amorphous 2:1:2 indium-gallium-zinc oxide, Zn atom (bonded to 4 O; to 5 O without the defect; 2.80 Å from the defect) at an O vacancy (charge +2; the missing O was bonded to 2 In and 1 Zn; nearest metals In at 1.7 Å, In at 2.4 Å, Zn at 2.8 Å, Ga at 3.1 Å and Zn at 3.5 Å); r2SCAN meta-GGA (remark: not checked against measurements; a learned potential made the glass; without the cell's charged background, about 0.2 eV higher per unit of positive charge; with the core hole its sign may differ); initial-state Zn 1s binding-energy shift (relative to its element's mean in the defect-free film) -0.10 eV; initial-state Zn 1s binding-energy shift (relative to the same atom without the defect) 0.51 eV
amorphous ternary oxide containing gallium and zinc in a mole ratio of 1 to 1, Zn atom (with a share of the trapped electrons; neighbours O at 1.85 and 2.19 Å; nearest metal Ga at 2.41 Å; 3.82 Å from the defect) at interstitial H (charge -1; as a hydroxyl; nearest metals Zn at 2.4 Å, Ga at 2.5 Å, Ga at 2.6 Å, Zn at 2.7 Å and Ga at 3.0 Å); r2SCAN meta-GGA (remark: not checked against measurements; a learned potential made the glass; metals trap two of the electrons; includes a lasting rearrangement of the glass; without the cell's charged background, about 0.2 eV higher per unit of positive charge; with the core hole its sign may differ); initial-state Zn 1s binding-energy shift (relative to its element's mean in the defect-free film) 0.88 eV; initial-state Zn 1s binding-energy shift (relative to the same atom without the defect) 0.61 eV
amorphous ternary oxide containing indium and zinc in a mole ratio of 1 to 3, Zn atom (bonded to 4 O; 2.79 Å from the defect) at an O vacancy (charge +2; the missing O was bonded to 4 Zn; nearest metals Zn at 1.5 Å, Zn at 1.9 Å, Zn at 2.8 Å, Zn at 2.9 Å and Zn at 3.0 Å); r2SCAN meta-GGA (remark: not checked against measurements; a learned potential made the glass; includes a lasting rearrangement of the glass; without the cell's charged background, about 0.2 eV higher per unit of positive charge; with the core hole its sign may differ); initial-state Zn 1s binding-energy shift (relative to its element's mean in the defect-free film) 0.18 eV; initial-state Zn 1s binding-energy shift (relative to the same atom without the defect) 0.46 eV
amorphous 1:4:1 indium-gallium-zinc oxide, Zn atom (bonded to 4 O; 2.42 Å from the defect) at an O vacancy holding two H (charge 0; as two H on metals; the missing O was bonded to 2 Ga and 1 Zn; nearest metals Ga at 1.8 Å, Ga at 2.4 Å, Zn at 2.6 Å, Ga at 3.0 Å and Ga at 3.6 Å); r2SCAN meta-GGA (remark: not checked against measurements; a learned potential made the glass; includes a lasting rearrangement of the glass; with the core hole its sign may differ); initial-state Zn 1s binding-energy shift (relative to its element's mean in the defect-free film) 0.54 eV; initial-state Zn 1s binding-energy shift (relative to the same atom without the defect) 0.52 eV
amorphous ternary oxide containing indium and zinc in a mole ratio of 1 to 1, Zn atom (bonded to 5 O; 2.32 Å from the defect) at interstitial H (charge -1; as a hydroxyl; nearest metals In at 2.2 Å, Zn at 2.3 Å, Zn at 2.3 Å, Zn at 2.5 Å and Zn at 2.8 Å); r2SCAN meta-GGA (remark: not checked against measurements; a learned potential made the glass; it may ionize in a larger cell; metals trap two of the electrons, and in HSE06 such forms are almost never as stable as charge +1; without the cell's charged background, about 0.2 eV higher per unit of positive charge; with the core hole its sign may differ); initial-state Zn 1s binding-energy shift (relative to its element's mean in the defect-free film) -0.03 eV; initial-state Zn 1s binding-energy shift (relative to the same atom without the defect) 0.05 eV
amorphous 1:3:6 indium-gallium-zinc oxide, Zn atom (bonded to 4 O; 2.72 Å from the defect) at interstitial H (charge +1; as a hydroxyl; nearest metals Ga at 2.4 Å, Ga at 2.5 Å, Zn at 2.6 Å, Zn at 2.7 Å and Ga at 2.9 Å); r2SCAN meta-GGA (remark: not checked against measurements; a learned potential made the glass; without the cell's charged background, about 0.2 eV higher per unit of positive charge; with the core hole its sign may differ); initial-state Zn 1s binding-energy shift (relative to its element's mean in the defect-free film) 0.16 eV; initial-state Zn 1s binding-energy shift (relative to the same atom without the defect) 0.17 eV
amorphous In-Zn oxide (In:Zn = 1:2), Zn atom (neighbours O at 1.94, 1.95, 2.01, 2.35 and 2.41 Å; nearest metal Zn at 3.00 Å; 2.47 Å from the defect) at interstitial H (charge +1; as a hydroxyl; nearest metals Zn at 2.4 Å, Zn at 2.5 Å, Zn at 2.5 Å, In at 2.6 Å and Zn at 2.6 Å); r2SCAN meta-GGA (remark: not checked against measurements; a learned potential made the glass; without the cell's charged background, about 0.2 eV higher per unit of positive charge; with the core hole its sign may differ); initial-state Zn 1s binding-energy shift (relative to its element's mean in the defect-free film) 0.01 eV; initial-state Zn 1s binding-energy shift (relative to the same atom without the defect) 0.25 eV
amorphous 1:1:4 indium-gallium-zinc oxide, Zn atom (bonded to 4 O; to 5 O without the defect; 2.70 Å from the defect) at interstitial H (charge -1; as a hydroxyl; nearest metals Zn at 2.3 Å, Zn at 2.7 Å, Zn at 2.7 Å, Ga at 2.8 Å and In at 2.8 Å); r2SCAN meta-GGA (remark: not checked against measurements; a learned potential made the glass; metals trap two of the electrons, and in HSE06 such forms are almost never as stable as charge +1; includes a lasting rearrangement of the glass; without the cell's charged background, about 0.2 eV higher per unit of positive charge; with the core hole its sign may differ); initial-state Zn 1s binding-energy shift (relative to its element's mean in the defect-free film) 0.42 eV; initial-state Zn 1s binding-energy shift (relative to the same atom without the defect) 0.65 eV
amorphous In-Zn oxide (In:Zn = 1:5), Zn atom (bonded to 4 O; 1.90 Å from the defect) at an O vacancy holding one H (charge +1; as H on metal; the missing O was bonded to 4 Zn; nearest metals Zn at 1.9 Å, Zn at 2.0 Å, Zn at 2.1 Å, Zn at 3.1 Å and Zn at 3.1 Å); r2SCAN meta-GGA (remark: not checked against measurements; a learned potential made the glass; without the cell's charged background, about 0.2 eV higher per unit of positive charge; with the core hole its sign may differ); initial-state Zn 1s binding-energy shift (relative to its element's mean in the defect-free film) 0.30 eV; initial-state Zn 1s binding-energy shift (relative to the same atom without the defect) -0.03 eV
InGaZnO4 (amorphous), Zn atom (bonded to 4 O; 3.08 Å from the defect) at interstitial H (charge +1; as a hydroxyl; nearest metals In at 2.5 Å, Zn at 2.5 Å, Zn at 2.5 Å, Ga at 2.8 Å and Zn at 3.1 Å); r2SCAN meta-GGA (remark: not checked against measurements; a learned potential made the glass; without the cell's charged background, about 0.2 eV higher per unit of positive charge; with the core hole its sign may differ); initial-state Zn 1s binding-energy shift (relative to its element's mean in the defect-free film) 0.15 eV; initial-state Zn 1s binding-energy shift (relative to the same atom without the defect) 0.14 eV
amorphous ternary oxide containing gallium and zinc in a mole ratio of 1 to 2, Zn atom (bonded to 4 O; 2.51 Å from the defect) at an O vacancy (charge +2; the missing O was bonded to 1 Ga and 3 Zn; nearest metals Ga at 2.1 Å, Zn at 2.3 Å, Zn at 2.4 Å, Zn at 2.5 Å and Zn at 3.2 Å); r2SCAN meta-GGA (remark: not checked against measurements; a learned potential made the glass; without the cell's charged background, about 0.2 eV higher per unit of positive charge; with the core hole its sign may differ); initial-state Zn 1s binding-energy shift (relative to its element's mean in the defect-free film) 0.41 eV; initial-state Zn 1s binding-energy shift (relative to the same atom without the defect) 0.97 eV
amorphous In-Ga-Zn oxide (In:Ga:Zn = 5:1:3), Zn atom (neighbours O at 1.92, 1.95 and 1.98 Å; H at 1.77 Å; nearest metal In at 2.98 Å; 1.76 Å from the defect) at an O vacancy holding one H (charge -1; as H on metal; the missing O was bonded to 4 In; nearest metals In at 1.7 Å, In at 1.8 Å, In at 2.2 Å, In at 2.4 Å and Zn at 3.2 Å); r2SCAN meta-GGA (remark: not checked against measurements; a learned potential made the glass; it may ionize in a larger cell; metals trap two of the electrons, and in HSE06 such forms are almost never as stable as charge +1; without the cell's charged background, about 0.2 eV higher per unit of positive charge; with the core hole its sign may differ); initial-state Zn 1s binding-energy shift (relative to its element's mean in the defect-free film) 0.17 eV; initial-state Zn 1s binding-energy shift (relative to the same atom without the defect) -0.08 eV
amorphous ternary oxide containing gallium and zinc in a mole ratio of 1 to 5, Zn atom (bonded to 3 O; 3.53 Å from the defect) at an O vacancy holding two H (charge 0; as two H on metals; the missing O was bonded to 4 Zn; nearest metals Zn at 2.0 Å, Zn at 2.1 Å, Zn at 2.4 Å, Zn at 2.8 Å and Zn at 2.9 Å); r2SCAN meta-GGA (remark: not checked against measurements; a learned potential made the glass; includes a lasting rearrangement of the glass; with the core hole its sign may differ); initial-state Zn 1s binding-energy shift (relative to its element's mean in the defect-free film) 0.90 eV; initial-state Zn 1s binding-energy shift (relative to the same atom without the defect) 0.09 eV
amorphous In-Ga-Zn oxide (In:Ga:Zn = 1:1:2), Zn atom (bonded to 4 O; to 5 O without the defect; 2.33 Å from the defect) at an O vacancy (charge +2; the missing O was bonded to 1 Ga and 3 Zn; nearest metals Zn at 2.1 Å, Zn at 2.3 Å, Ga at 2.9 Å, Zn at 2.9 Å and Zn at 3.4 Å); r2SCAN meta-GGA (remark: not checked against measurements; a learned potential made the glass; without the cell's charged background, about 0.2 eV higher per unit of positive charge; with the core hole its sign may differ); initial-state Zn 1s binding-energy shift (relative to its element's mean in the defect-free film) 0.48 eV; initial-state Zn 1s binding-energy shift (relative to the same atom without the defect) 0.08 eV
amorphous ternary oxide containing gallium and zinc in a mole ratio of 5 to 1, Zn atom (neighbours O at 1.91, 1.95, 1.99 and 2.03 Å; nearest metal Ga at 2.83 Å; 2.49 Å from the defect) at an O vacancy (charge +2; the missing O was bonded to 2 Ga and 1 Zn; nearest metals Ga at 2.0 Å, Ga at 2.1 Å, Zn at 2.5 Å, Ga at 3.6 Å and Zn at 3.7 Å); r2SCAN meta-GGA (remark: not checked against measurements; a learned potential made the glass; without the cell's charged background, about 0.2 eV higher per unit of positive charge; with the core hole its sign may differ); initial-state Zn 1s binding-energy shift (relative to its element's mean in the defect-free film) 0.69 eV; initial-state Zn 1s binding-energy shift (relative to the same atom without the defect) 0.69 eV
amorphous 5:1:6 indium-gallium-zinc oxide, Zn atom (bonded to 4 O; 2.79 Å from the defect) at an O vacancy with one H 2.7 Å away (charge -1; as H on metal; the missing O was bonded to 2 In and 2 Zn; the metals nearest to the vacant site are In at 1.7 Å, Zn at 1.9 Å, In at 2.0 Å, Zn at 2.7 Å and Ga at 3.6 Å); r2SCAN meta-GGA (remark: not checked against measurements; a learned potential made the glass; it may ionize in a larger cell; metals trap two of the electrons, and in HSE06 such forms are almost never as stable as charge +1; without the cell's charged background, about 0.2 eV higher per unit of positive charge; with the core hole its sign may differ); initial-state Zn 1s binding-energy shift (relative to its element's mean in the defect-free film) 0.13 eV; initial-state Zn 1s binding-energy shift (relative to the same atom without the defect) -0.06 eV
amorphous 2:1:3 indium-gallium-zinc oxide, Zn atom (bonded to 3 O and 1 H; to 4 O without the defect; 1.80 Å from the defect) at an O vacancy holding one H (charge -1; as H on metal; the missing O was bonded to 2 In and 1 Ga; nearest metals In at 1.9 Å, Ga at 1.9 Å, In at 2.4 Å, Zn at 2.6 Å and Zn at 3.3 Å); r2SCAN meta-GGA (remark: not checked against measurements; a learned potential made the glass; it may ionize in a larger cell; metals trap two of the electrons, and in HSE06 such forms are almost never as stable as charge +1; without the cell's charged background, about 0.2 eV higher per unit of positive charge; with the core hole its sign may differ); initial-state Zn 1s binding-energy shift (relative to its element's mean in the defect-free film) 0.39 eV; initial-state Zn 1s binding-energy shift (relative to the same atom without the defect) 0.11 eV